solid Pt(cod)(Me)Br, molecular crystal, space group P212121, 4 formula units per primitive cell by rev-vdW-DF2 (remark: this method missed its lab check on differences between like compounds; probably too high, as the crystal has no thermal expansion or disorder) => sublimation entropy at 298 K and 1 bar 197 J/(mol K)